At the BLYP level, RbCdCl$_{2}$Br (P4/mmm) (lattice fixed to that of CsCdCl$_{2}$Br) shows a bulk modulus of 20 GPa. At the HSE12s level, ordered Sr$_{0.25}$Ca$_{1.75}$Ni (P1) (+3% (100) biaxial strain) shows a density of states within about 0.4 eV of the Fermi level of 0.601 states/eV per atom. At the DFT-r2SCAN level, marcasite-type NiAs$_{2}$ shows a lattice constant a of 4.754 Å, a lattice constant b of 5.770 Å, a lattice constant c of 3.553 Å, a density of 7.106 g/cm³, a mean distance to the nearest neighbour of 2.346 Å and a shortest distance from Ni to its first shell of neighbours of 2.346 Å. In the lab, it shows a = 4.79 Å (oP6, on the paper's own axes) and a density of 7.1 g/cm³ (rammelsbergite). According to DFT-PBEsol, ZnSi$_{5}$ (Cmmm) has a volume of 14.5 Å³/atom. According to HSE12, CrSeBr (C2/m) (parallel spin configuration) has a theoretical band gap of 1.98 eV. According to DFT-HSE06, CoTi2Te4 (C2/m) (remark: doubtful: it includes the strain energy of another functional's geometry) has a formation energy of -0.54 eV/atom. According to vdW-DF2, Cr$_{5}$W$_{2}$ (I4/mmm) has a volume of 13.7 Å³/atom. According to DFT-PBEsol, Pt$_{5}$Ag$_{3}$ (Amm2) (+1% (001) biaxial strain) has a volume of 15.7 Å³/atom. According to HSE12s, C$_{10}$H$_{24}$Cu$_{2}$N$_{4}$O$_{8}$ (P-1) (P = 4 GPa) (remark: not the ground state) has a net magnetic moment of 0.04 μB/atom. At the BLYP level, Ba$_{2}$Sc$_{2}$S$_{5}$ (Ima2) (lattice fixed to that of Ba$_{2}$Lu$_{2}$S$_{5}$) shows a hole mass (harmonic mean over directions) of 0.507 m_e. According to r²SCAN+rVV10, AgCu (R-3m) (+0.75% strain applied along the [0001] axis) has a density of states within about 0.2 eV of the Fermi level of 0.273 states/eV per atom and a mean Fermi velocity of 12.82 10⁵ m/s. At the DFT-HSE06 level, NbMnGa (P6$_{3}$/mmc) (remark: doubtful: it includes the strain energy of another functional's geometry) shows a formation energy of -0.17 eV/atom. According to HISS+SOC, ordered InP$_{0.875}$Sb$_{0.125}$ (P-4m2) has a theoretical band gap of 1.35 eV. According to DFT-r2SCAN, BaP$_{2}$O$_{6}$ (C2/c) (lattice fixed to that of BaAs$_{2}$O$_{6}$) has a mean distance to the nearest neighbour of 1.733 Å and a mean distance from the P site to its first shell of neighbours of 1.681 Å. At the rev-vdW-DF2 level, GeSe$_{3}$ (P2$_{1}$/m) shows a volume of 24.7 Å³/atom. According to DFT-PBEsol, Ti$_{2}$W$_{7}$ (P-3m1) has a volume of 15.5 Å³/atom. According to DFT-PBEsol, Ca$_{4}$AsSe$_{2}$Cl (I4/mmm) has a formation energy of -1.87 eV/atom. According to DFT (LDA), LuIrSi$_{3}$ (I4mm) has a density of states within about 0.2 eV of the Fermi level of 0.278 states/eV per atom. According to DFT-HSE06, Fe7Al (I4/mmm) (+3.6% biaxial strain in the (001) plane) has a net magnetic moment of 2.37 μB/atom. According to revTPSS, BaYCuNiO$_{5}$ (P4mm) has a theoretical band gap of 0.00 eV. According to DFT-r2SCAN, ordered BaCuP$_{0.5}$As$_{0.5}$ (P-6m2) (+3% (10-10) biaxial strain) has a volume of 25.3 Å³/atom. According to PBEsol+SOC, GdNi$_{4}$In (F-43m) has a theoretical band gap of 0.00 eV. At the MS-PBEl level, Ta$_{2}$NbW$_{8}$ (C2/m) (remark: doubtful: it includes the strain energy of another functional's geometry) shows a formation energy of -0.08 eV/atom. According to rVV10, TiVHf$_{2}$S$_{8}$ (P-3m1) has a shear modulus (Hill average) of 25.61 GPa, a Young's modulus (Hill average) of 63.60 GPa, an elastic constant C11 of 132.0 GPa, an elastic constant C12 of 32.63 GPa, an elastic constant C13 of 13.45 GPa and an elastic constant C33 of 44.15 GPa.